| formula | space group | case | method | remark | substitution energy [eV] |
|---|---|---|---|---|---|
| Ge$_8$S$_3$Se$_5$ | Pm, #6 | Sb replacing S (site 2 of 3), 1-in-6 replacement | r²SCAN+rVV10 | doubtful | 1.5 |
| TaNb$_6$Ru$_7$ | P$\bar{1}$, #2 | W replacing Nb (8-fold site), 1-in-12 replacement | DFT-r2SCAN | - | 1.2 |
| BaAg2SnSe3Te | P1 | Fe substituting for Sn, 1 in 4 | DFT-HSE06 | doubtful: it includes the strain energy of another functional's geometry | 0.6 |
| SrSc2O4 | Cmcm | Lu substituting for Sc, 1 in 12 | DFT-PBEsol | - | 0.2 |